Computed values

AB-type thermal ALD of Rh on Rh(211) (A = Rh(C2H4)2Cp, B = O2), doses: 10 Pa for 2 s then 100 Pa for 10 s, with 5 s purges | a mean-field microkinetic model on RPBE//rev-vdW-DF2 (worse than guessing on published processes) (remark: this model missed its lab check; every site acts as a step edge in the model; the precursor already loosens a ligand as it lands; the model has no sink for the precursor's carbon, so any that stays limits growth; saturation is unsure, as dense layers rebuild the surface; etching; that may be false, as this functional puts deposition too far uphill; the outcome rests on a by-product's vapour pressure, which is very unsure; etching may be this functional's error) | net Rh growth per cycle (400 °C): -0.49 atoms/nm²